DFT results

Within hybrid DFT (HSE06), Rb2AgCrI6 [P-3m1] is found to have a formation energy of -1.06 eV per atom.
Within r2SCAN+SOC, As2La4TaTe [P2/m, No. 10] is found to have a formation energy of -0.87 eV per atom.
Within hybrid DFT (HSE06), Te4TiW [Cmm2, No. 35] (remark: doubtful: it includes the strain energy of another functional's geometry) is found to have a formation energy of -0.36 eV per atom.
Within DFT (PBEsol), Al3Lu9O2 [P-3m1, No. 164] is found to have a formation energy of -1.01 eV per atom.
NbCrN [P4/nmm] was studied in DFT (PBEsol), where its formation energy equals -0.90 eV per atom.
Within DFT (LDA), ordered Cd0.4Zn0.6Se [I-4m2, No. 119] (remark: doubtful: it includes the strain energy of another functional's geometry) is found to have a formation energy of -0.60 eV per atom.
Within r2SCAN+rVV10, C6H12Cl2HgN4O3 [P-1] is found to have a formation energy of -0.48 eV per atom.
Cd4SSeTe2 [Cmmm, No. 65] was studied in DFT (r2SCAN), where its formation energy equals -0.47 eV per atom.
Within PET-OMat-S (machine-learned potential), Co2HfZr2S8 [C2/m] is found to have a formation energy of -1.08 eV per atom.
Within DFT (r2SCAN), O4SbTa [Cmc21, No. 36] is found to have a formation energy of -2.41 eV per atom.
Within r2SCAN+D3(BJ), PSeCl [P21/m] (remark: doubtful: it relaxed to a cell whose proportions differ from the given one's by over 8%) is found to have a formation energy of -0.24 eV per atom.
Within WC, Al2SnS [I-42d] is found to have a formation energy of -0.31 eV per atom.
AuF6Ta [R-3, No. 148] was studied in rSCAN (remark: doubtful: it includes the strain energy of another functional's geometry), where its formation energy equals -2.70 eV per atom.
AuSb2Si4 [C2/m, No. 12] was studied in optB88-vdW (remark: doubtful: it includes the strain energy of another functional's geometry), where its formation energy equals 0.32 eV per atom.
Within MACE-MPA-0 (machine-learned potential), CrFe3Se4 [P-43m, No. 215] is found to have a formation energy of -0.18 eV per atom.
Within rSCAN, Bi2BrClO8Sb4 [I4/mmm, No. 139] is found to have a formation energy of -1.34 eV per atom.
Within PET-OMat-S (machine-learned potential), Pd4Sc3Zn2 [C2/m, No. 12] is found to have a formation energy of -0.76 eV per atom.
Ir3Te4 [R-3m, No. 166] was studied in rev-vdW-DF2, where its formation energy equals -0.03 eV per atom.
Br2Cl2K2Zn [I4/mmm, No. 139] was studied in DFT (PBEsol), where its formation energy equals -1.57 eV per atom.
Within MS1, Ca4I2PbSe [P2/m, No. 10] (remark: doubtful: it includes the strain energy of another functional's geometry) is found to have a formation energy of -1.33 eV per atom.
BaAg2Ga3 [P6/mmm] was studied in DFT (r2SCAN), where its formation energy equals -0.29 eV per atom.
GeSc2Ti [Cmcm, No. 63] was studied in WC (remark: doubtful: it includes the strain energy of another functional's geometry), where its formation energy equals -0.40 eV per atom.
SnGe3 [I-42d] was studied in TM (remark: doubtful: it includes the strain energy of another functional's geometry), where its formation energy equals 0.03 eV per atom.
Within DFT (LDA), Cr2Os [Fd-3m] (remark: doubtful: it includes the strain energy of another functional's geometry) is found to have a formation energy of 0.02 eV per atom.
MoS4Se2Ta2 [P3m1, No. 156] was studied in vdW-DF3-opt2, where its formation energy equals -1.03 eV per atom.
Within r2SCAN+D3(BJ), C4H6Cl10Sn4 [P-1] is found to have a formation energy of -0.61 eV per atom.
AgNb [P4/mmm, No. 123] was studied in r2SCAN-L, where its formation energy equals 0.31 eV per atom.
Co2NiIn3 [I4/mmm] (I4/mmm order with 56% unlike pairs) was studied in MACE-MPA-0 (machine-learned potential), where its formation energy equals 0.05 eV per atom.
Within DFT (LDA), CdPb5Se3Te3 [P3m1, No. 156] (remark: doubtful: it includes the strain energy of another functional's geometry) is found to have a formation energy of -0.41 eV per atom.
Cu7Pb [Fm-3m] was studied in rSCAN, where its formation energy equals 0.19 eV per atom.
Within DFT (r2SCAN), MnRh2Zr [P4/mmm, No. 123] is found to have a formation energy of -0.78 eV per atom.
Within DFT (PBEsol), LaMoSbO6 [P312] is found to have a formation energy of -2.29 eV per atom.